[PET-OMat-S (machine-learned potential)] GaN8Sc4Y3 in Pm: formation energy from the elements = -1.59 eV atom⁻¹
[r2SCAN] Ge2Si2Sr in P-3m1: formation energy from the elements = -0.13 eV atom⁻¹
[LDA] InNa5S2Se2 in P21 (remark: doubtful: it includes the strain energy of another functional's geometry): formation energy from the elements = -1.04 eV atom⁻¹
[LDA] GeO2Zn in P4/nmm (remark: doubtful: it includes the strain energy of another functional's geometry): formation energy from the elements = -1.20 eV atom⁻¹
[PBE] BaCaNb2O6 in Amm2: formation energy from the elements = -2.83 eV atom⁻¹
[PBEsol] Al2NiRh in P4/mmm: formation energy from the elements = -0.85 eV atom⁻¹
[MACE-MPA-0 (machine-learned potential)] AlO4Ta in I41/a: formation energy from the elements = -3.04 eV atom⁻¹
[r2SCAN] Al2HfO6Pb in P4/mmm: formation energy from the elements = -2.79 eV atom⁻¹
[PBE] Ga6Tm3V2 in Pmmn: formation energy from the elements = -0.43 eV atom⁻¹
[PBEsol] delta-O5V2 (remark: doubtful: it includes the strain energy of another functional's geometry): formation energy from the elements = -2.22 eV atom⁻¹ [measured: O5V2 (Pmmn): formation enthalpy -373 kcal/mol (298 K)]
[LDA] AlGa2N4Sc in Cm (remark: doubtful: it includes the strain energy of another functional's geometry): formation energy from the elements = -1.12 eV atom⁻¹
[PBEsol] Sc2LuAlO6 in P-6m2: formation energy from the elements = -3.32 eV atom⁻¹
[r2SCAN+D3(BJ)] In6P2As3Sb in Cm (remark: doubtful: it includes the strain energy of another functional's geometry): formation energy from the elements = -0.33 eV atom⁻¹
[PET-MAD-S 1.6 (machine-learned potential)] beta-As2Mg3: formation energy from the elements = -0.76 eV atom⁻¹ [measured: As2Mg3 (phase not stated): formation enthalpy -88.8 kcal/mol, or -0.77 eV/atom (298 K)]
[SevenNet-l3i5 (machine-learned potential)] CTiO4 in Pmn21: formation energy from the elements = -1.51 eV atom⁻¹
[revPBE] BaPt2Te3 in P41212 (remark: doubtful: it includes the strain energy of another functional's geometry): formation energy from the elements = -0.76 eV atom⁻¹
[PBEsol] AgInNi in P3m1: formation energy from the elements = -0.02 eV atom⁻¹
[PBEsol] GeO4Zr in P-4m2: formation energy from the elements = -2.42 eV atom⁻¹
[PET-OMat-S (machine-learned potential)] Nb4Se3Te5 in P3m1 (remark: doubtful: it includes the strain energy of another functional's geometry): formation energy from the elements = -0.58 eV atom⁻¹
[PET-MAD-S 1.6 (machine-learned potential)] CsNa5S6 in Amm2: formation energy from the elements = -0.99 eV atom⁻¹
[PBE] AlC2Nb3 in P63/mmc: formation energy from the elements = -0.60 eV atom⁻¹
[WC] AlAsBSb in Pm: formation energy from the elements = 0.16 eV atom⁻¹
[PBEsol] Ge3In2O6 in I4/mmm: formation energy from the elements = -0.92 eV atom⁻¹
[SevenNet-0 (machine-learned potential)] HfO6Pb2Zr in P4/mmm: formation energy from the elements = -2.49 eV atom⁻¹